[r2SCAN] MgAl₂CGe in P3m1, at 4.5 GPa: volume = 14.6 Å³/atom
[SevenNet-0 (machine-learned potential)] tantalum(V) oxide in Cmmm, uniaxial strain ∥ [100]: +4.5%: E_strained − E_unstrained = 20.20 meV per atom, uniaxial stress (tension positive) = 10.21 GPa
[MACE-MPA-0 (machine-learned potential)] ScInN₂ in R-3m, under biaxial strain of -1% in the (10-10) plane: E_strained − E_unstrained = 2.463 meV per atom, average in-plane stress (tensile positive) = -3.329 GPa
[MACE-MPA-0 (machine-learned potential)] ScIn₂GaO₆ in P-6m2: volume = 12.6 Å³/atom